Within DD-RSH-CAM, a Nb-for-Al substitution in ordered Ga<sub>0.5</sub>Al<sub>0.5</sub>Sb (P-4m2, tetragonal) (ordered phase of the alloy) is found to have a d<sub>NN</sub>(Nb–Sb) at q = 0 of 2.73 Å and a Δr(Nb) from the lattice site, q = 0 of 0.04 Å.